{"compound": "monoclinic HfO2", "space_group": "P21/c", "system": "N on O's site next to Sc on Hf's site, charge +1, spin 1/2, on the O site with 3 Hf at a mean 2.08 Å, about C1 symmetry, nucleus: N with 1 O at 1.39 Å, 1 Sc at 2.13 Å and 1 Hf at 2.22 Å, part of the defect and with the most spin", "method": "PBEsol on HSE06 geometries", "a_iso(¹⁴N) [MHz]": 21.5, "dipolar hyperfine coupling T of ¹⁴N (A∥ = A_iso + 2T) [MHz]": 36.1, "CQ(¹⁴N) [MHz]": -6.78, "Voronoi spin population of the atom [electrons]": 0.716}